DFT results

Formula & Symmetry & Functional & Density of states within about 0.2 eV of the Fermi energy [states/eV per atom] & avg. Fermi velocity vF [10⁵ m/s] \\
\hline
Sc2SbSe & P4/mmm & rev-vdW-DF2 & 0.479 & 5.268 \\